DFT results

r2SCAN predicts that Y4O in Pm-3m, No. 221 has a lowest zone-center optical phonon frequency (negative if imaginary) of 137.4 cm-1. PBEsol predicts that ordered Sn0.25Ge0.5Si0.25O2 in C2/m, No. 12 has a static relative permittivity of 15.2. TM predicts that ZnPt2MgBa in I-4m2, No. 119 has a density of states within about 0.2 eV of the Fermi energy of 0.361 states/eV per atom. r2SCAN predicts that Ga4Au4Sc2YLa in C2/m, No. 12 has a mean atomic volume of 20.3 Å³ per atom.